Calculated properties

gas-phase reaction IrCl3 → IrCl2 + Cl
functional: rev-vdW-DF2//PBE0-D3(BJ)
remark: not checked against measurements; spin-orbit coupling is treated only roughly
molar enthalpy of reaction at 298 K: 286.3 kJ mol⁻¹

gas-phase insertion Al(CH3CH(CH3)O)(CH3)2 + GeH2 → Al(CH3CH(CH3)O)(GeH2CH3)(CH3)
functional: CCSD(T)//ωB97X-D3(BJ)
enthalpy change from reactants to products at 298 K: -172.8 kJ mol⁻¹

the gas-phase insertion MoF5 + SiF2 → Mo(SiF3)F4
functional: CCSD(T)//ωB97X-D3(BJ)
remark: the same calculation in ωB97M-V missed its lab check on transition metals' reaction enthalpies
enthalpy change from reactants to products at 298 K: -200.2 kJ mol⁻¹

reaction of RhCl(CO)2 with HBr to form RhBr(CO)2 and HCl in the gas phase
functional: PBE0-D3(BJ)//ωB97X-D3(BJ)
remark: the same calculation in ωB97M-V missed its lab check on transition metals' reaction enthalpies
enthalpy change from reactants to products at 298 K: -19.1 kJ mol⁻¹

gas-phase reaction CH2CCHCHCHCCH → CHCCHCHCHCCH + H
functional: CCSD(T)//PBE0-D3(BJ)
molar enthalpy of reaction at 298 K: 342.0 kJ mol⁻¹

gas-phase abstraction Ru(cymene)(tmm) + F → Ru(cyclo[C(C(CH3)2)CHCHC(CH3)CHCH])(tmm) + HF, cymene: p-cymene, tmm: trimethylenemethane
functional: ωB97M-V//ωB97X-D3(BJ)
remark: this method missed its lab check on transition metals' reaction enthalpies
enthalpy change from reactants to products at 298 K: -191.4 kJ mol⁻¹
reaction Gibbs energy ΔrG at 100 °C and 1 bar: -199.0 kJ mol⁻¹
reaction Gibbs energy ΔrG at 200 °C and 1 bar: -201.1 kJ mol⁻¹
reaction Gibbs energy ΔrG at 300 °C and 1 bar: -203.2 kJ mol⁻¹
reaction Gibbs energy ΔrG at 400 °C and 1 bar: -205.3 kJ mol⁻¹

the gas-phase ligand exchange BHBr2 + SiH4 → BH2Br + SiH3Br
functional: CCSD(T)//ωB97X-D3(BJ)
remark: not checked against measurements
enthalpy change from reactants to products at 298 K: -5.2 kJ mol⁻¹

reaction of Ti(NH2)Br3 with NH3 to form Ti(NH2)2Br2 and HBr in the gas phase
functional: CCSD(T)//ωB97X-D3(BJ)
remark: the same calculation in ωB97M-V missed its lab check on transition metals' reaction enthalpies
enthalpy change from reactants to products at 298 K: 67.2 kJ mol⁻¹

the gas-phase ligand exchange Ni(CH2CHCH2)2 + Ga(CH3)3 → Ni(CH2CHCH2)(CH3) + Ga(CH2CHCH2)(CH3)2
functional: ωB97M-V//ωB97X-D3(BJ)
remark: not checked against measurements
enthalpy change from reactants to products at 298 K: 144.8 kJ mol⁻¹
reaction Gibbs energy ΔrG at 100 °C and 1 bar: 128.5 kJ mol⁻¹
reaction Gibbs energy ΔrG at 200 °C and 1 bar: 124.4 kJ mol⁻¹
reaction Gibbs energy ΔrG at 300 °C and 1 bar: 120.3 kJ mol⁻¹
reaction Gibbs energy ΔrG at 400 °C and 1 bar: 116.2 kJ mol⁻¹

SiBr4 + SiF2 → SiBr3SiBrF2 (insertion, gas phase)
functional: PBE0-D3(BJ)//ωB97X-D3(BJ)
enthalpy change from reactants to products at 298 K: -156.0 kJ mol⁻¹

the gas-phase protolysis SnClI + HI → SnI2 + HCl
functional: ωB97M-V//ωB97X-D3(BJ)
enthalpy change from reactants to products at 298 K: -12.2 kJ mol⁻¹
reaction Gibbs energy ΔrG at 100 °C and 1 bar: -8.6 kJ mol⁻¹
reaction Gibbs energy ΔrG at 200 °C and 1 bar: -7.5 kJ mol⁻¹
reaction Gibbs energy ΔrG at 300 °C and 1 bar: -6.4 kJ mol⁻¹
reaction Gibbs energy ΔrG at 400 °C and 1 bar: -5.2 kJ mol⁻¹

reaction of WO2(NH2)Cl with NH3 to form WO2(NH2)2 and HCl in the gas phase
functional: CCSD(T)//ωB97X-D3(BJ)
remark: the same calculation in ωB97M-V missed its lab check on transition metals' reaction enthalpies
enthalpy change from reactants to products at 298 K: 52.4 kJ mol⁻¹

the gas-phase ligand exchange NbF5 + In(CH3)3 → Nb(CH3)F4 + In(CH3)2F
functional: CCSD(T)//ωB97X-D3(BJ)
remark: not checked against measurements
enthalpy change from reactants to products at 298 K: 39.8 kJ mol⁻¹

gas-phase ligand exchange Sn(CH3)4 + Si(CH3)3(N(CH3)2) → Sn(N(CH3)2)(CH3)3 + Si(CH3)4
functional: r2SCAN-D4//ωB97X-D3(BJ)
remark: not checked against measurements
enthalpy change from reactants to products at 298 K: 34.5 kJ mol⁻¹

gas-phase protolysis Cu(P(CH3)3)Cp + HCl → Cu(P(CH3)3)Cl + CpH
functional: r2SCAN-D4//ωB97X-D3(BJ)
remark: the same calculation in ωB97M-V missed its lab check on transition metals' reaction enthalpies
enthalpy change from reactants to products at 298 K: -41.8 kJ mol⁻¹

gas-phase ligand exchange Co(EtCp)2 + AlH3 → CoH(EtCp) + AlH2(EtCp)
functional: PW6B95-D3(BJ)//ωB97X-D3(BJ)
remark: not checked against measurements
enthalpy change from reactants to products at 298 K: 77.1 kJ mol⁻¹

vapor-phase protolysis SiH(CH3)2(N(CH3)2) + H2 → SiH2(CH3)(N(CH3)2) + CH4
functional: PW6B95-D3(BJ)//ωB97X-D3(BJ)
enthalpy change from reactants to products at 298 K: -13.2 kJ mol⁻¹

reaction of Pt(NH2)2F4 with NH3 to form Pt(NH2)3F3 and HF in the gas phase
functional: PW6B95-D3(BJ)//ωB97X-D3(BJ)
remark: the same calculation in ωB97M-V missed its lab check on transition metals' reaction enthalpies; spin-contaminated; a species has a lower, rearranged form
enthalpy change from reactants to products at 298 K: -51.2 kJ mol⁻¹

gas-phase Al(N(CH3)2)3 + NH2 -> Al(CH3NCH2)(N(CH3)2)2 + NH3
functional: PW6B95-D3(BJ)//ωB97X-D3(BJ)
enthalpy change from reactants to products at 298 K: -72.7 kJ mol⁻¹

bimolecular gas-phase exchange Ga(C2H5)3 + Ga(CH3)3 → Ga(C2H5)2(CH3) + Ga(C2H5)(CH3)2
functional: CCSD(T)//ωB97X-D3(BJ)
remark: not checked against measurements
enthalpy change from reactants to products at 298 K: -0.4 kJ mol⁻¹

gas-phase Ir(hfac)(CO)2 + CH4 oxidative addition yielding IrH(hfac)(CH3)(CO)2, hfac: hexafluoroacetylacetonate
functional: PW6B95-D3(BJ)//ωB97X-D3(BJ)
remark: the same calculation in ωB97M-V missed its lab check on transition metals' reaction enthalpies
enthalpy change from reactants to products at 298 K: 61.1 kJ mol⁻¹

the gas-phase protolysis RuCl2(CO)3 + HCOOH → Ru(HCOO)Cl(CO)3 + HCl
functional: r2SCAN-D4//ωB97X-D3(BJ)
remark: the same calculation in ωB97M-V missed its lab check on transition metals' reaction enthalpies
enthalpy change from reactants to products at 298 K: -43.9 kJ mol⁻¹

bimolecular gas-phase exchange BH2CH3 + SiH4 → BH3 + SiH3CH3
functional: PBE0-D3(BJ)//ωB97X-D3(BJ)
remark: not checked against measurements
enthalpy change from reactants to products at 298 K: 17.6 kJ mol⁻¹

gas-phase reaction MoOCl4 + SiF(OH)(OSiH3)2 → Mo(OSiF(OSiH3)2)(OH)Cl4, second reactant: a molecular model of a silanol beside a fluoride; surface modeled: silica
functional: PBE0-D3(BJ)//ωB97X-D3(BJ)
remark: not checked against measurements
enthalpy change from reactants to products at 298 K: 20.2 kJ mol⁻¹

bimolecular gas-phase exchange AlH(CH3)2 + SiCl(CH3)3 → AlH(CH3)Cl + Si(CH3)4
functional: CCSD(T)//ωB97X-D3(BJ)
remark: not checked against measurements
enthalpy change from reactants to products at 298 K: -58.5 kJ mol⁻¹

gas-phase abstraction pathway from RuH2(PF3)4 + H to RuH(PF3)4 + H2
functional: ωB97M-V//ωB97X-D3(BJ)
remark: this method missed its lab check on transition metals' reaction enthalpies
enthalpy change from reactants to products at 298 K: -105.9 kJ mol⁻¹
reaction Gibbs energy ΔrG at 100 °C and 1 bar: -113.5 kJ mol⁻¹
reaction Gibbs energy ΔrG at 200 °C and 1 bar: -115.6 kJ mol⁻¹
reaction Gibbs energy ΔrG at 300 °C and 1 bar: -117.5 kJ mol⁻¹
reaction Gibbs energy ΔrG at 400 °C and 1 bar: -119.4 kJ mol⁻¹

gas-phase oxidative addition Rh(EtCp) + HBr → RhH(EtCp)Br
functional: r2SCAN-D4//ωB97X-D3(BJ)
remark: the same calculation in ωB97M-V missed its lab check on transition metals' reaction enthalpies
enthalpy change from reactants to products at 298 K: -265.4 kJ mol⁻¹

gas-phase ligand exchange Sc(Me-amd)Cp2 + AlCl3 → ScCp2Cl + Al(Me-amd)Cl2, Me-amd: N,N'-dimethylacetamidinate
functional: ωB97M-V//ωB97X-D3(BJ)
remark: not checked against measurements
enthalpy change from reactants to products at 298 K: -85.1 kJ mol⁻¹
reaction Gibbs energy ΔrG at 100 °C and 1 bar: -88.4 kJ mol⁻¹
reaction Gibbs energy ΔrG at 200 °C and 1 bar: -89.2 kJ mol⁻¹
reaction Gibbs energy ΔrG at 300 °C and 1 bar: -89.8 kJ mol⁻¹
reaction Gibbs energy ΔrG at 400 °C and 1 bar: -90.4 kJ mol⁻¹

the gas-phase protolysis TaH3Cp2 + HCl → TaH3CpCl + CpH
functional: PBE0-D3(BJ)//ωB97X-D3(BJ)
remark: the same calculation in ωB97M-V missed its lab check on transition metals' reaction enthalpies
enthalpy change from reactants to products at 298 K: 70.8 kJ mol⁻¹

the gas-phase ligand exchange Rh(CH3)3F3 + Al(CH3)3 → Rh(CH3)4F2 + Al(CH3)2F
functional: ωB97M-V//ωB97X-D3(BJ)
remark: not checked against measurements; a species has a lower, rearranged form
enthalpy change from reactants to products at 298 K: -188.9 kJ mol⁻¹
reaction Gibbs energy ΔrG at 100 °C and 1 bar: -183.1 kJ mol⁻¹
reaction Gibbs energy ΔrG at 200 °C and 1 bar: -181.9 kJ mol⁻¹
reaction Gibbs energy ΔrG at 300 °C and 1 bar: -180.6 kJ mol⁻¹
reaction Gibbs energy ΔrG at 400 °C and 1 bar: -179.3 kJ mol⁻¹

gas-phase protolysis Cu(iPr-amd) + H2O2 → Cu(OOH) + HiPr-amd, HiPr-amd: N,N'-diisopropylacetamidine, iPr-amd: N,N'-diisopropylacetamidinate
functional: PW6B95-D3(BJ)//ωB97X-D3(BJ)
remark: the same calculation in ωB97M-V missed its lab check on transition metals' reaction enthalpies
enthalpy change from reactants to products at 298 K: 45.6 kJ mol⁻¹

reaction of Al(C2H5)2F with HF to form Al(C2H5)F2 and C2H6 in the gas phase
functional: PBE0-D3(BJ)//ωB97X-D3(BJ)
enthalpy change from reactants to products at 298 K: -187.9 kJ mol⁻¹